Task: estimate the r2SCAN ΔSCF on r2SCAN+rVV10 geometries result for a Zr atom (in C6H18N3Zr; bonded to 3 N, and to 3 O of the surface) of reacted Zr(NMe2)4 (split into C6H18N3Zr (on O and Zr) and C2H6N (on Zr)) on clean (-111)-oriented monoclinic ZrO<sub>2</sub> surface (coverage 0.75 × 10¹⁴ cm⁻²) (remark: not checked against measurements; other products may be lower; less sure for a transition metal in a compound).
Answer: core-level Zr 3d5/2 binding-energy shift (relative to Zr bonded to 4 N in gaseous Zr(NMe2)4) 0.94 eV, initial-state part of the Zr 3d5/2 shift (relative to Zr bonded to 4 N in gaseous Zr(NMe2)4) 1.89 eV and final-state (screening) part of the Zr 3d5/2 shift (relative to Zr bonded to 4 N in gaseous Zr(NMe2)4) -0.95 eV